InGaPAs (space group P3m1), -2.4% biaxial strain in the (0001) plane, other dimensions held
functional: MACE-MPA-0 (machine-learned potential)
energy relative to the unstrained cell: 13.22 meV/atom
mean in-plane stress, positive in tension: -3.688 GPa

KScTi₂O₆ (space group #38), same cell size and shape as KScZr₂O₆
functional: r2SCAN meta-GGA
mean distance to the nearest neighbour: 1.965 Å
mean distance from the Ti site to its 6 nearest neighbours: 2.110 Å

Mo4SSe7 (space group Cm), +1.6% biaxial strain in the (100) plane
functional: GLLB-SC
calculated band gap: 1.03 eV

ordered Sn₀.₂₅Si₀.₇₅ (space group #160), +0.75% (0001) biaxial strain
functional: HSE06 hybrid DFT
calculated smallest direct gap: 0.572 eV